Simulation summary

crystal & symmetry & case & functional & remark & surface energy [J/m²] \\
\hline
AgAlTe$_{2}$(110) surface & Pmn2$_{1}$, No. 31 & film thickness 7.9 Å & hybrid DFT (HSE06) & - & 0.21 \\
Co$_{7}$Ga$_{3}$(110) surface & C2/m, No. 12 & film thickness 7.6 Å & hybrid DFT (HSE06) & doubtful: it includes the strain energy of another functional's geometry & 1.77 \\
IrMo(110) surface & P4/mmm, No. 123 & film thickness 5.8 Å & LDA (VWN) & doubtful: it includes the strain energy of another functional's geometry & 3.75 \\
SSe$_{3}$TeZn$_{5}$(11$\bar{2}$0) surface & R3m, No. 160 & film thickness 4.0 Å & r2SCAN+rVV10+SOC & doubtful: it includes the strain energy of another functional's geometry & 0.40 \\